amorphous-phase InGaZnO4, In atom (bonded to 6 O; 3.84 Å from the defect) at an O vacancy holding two H (charge 0; as two H on metals; the missing O was bonded to 2 In and 1 Ga; nearest metals In at 2.0 Å, Ga at 2.0 Å, In at 2.9 Å, Ga at 3.6 Å and Ga at 3.9 Å) | HSE06 on r2SCAN geometries (remark: such values missed their lab check, which had only other elements; a learned potential made the glass; includes a lasting rearrangement of the glass) | ¹¹⁵In quadrupolar coupling constant C_Q 293 MHz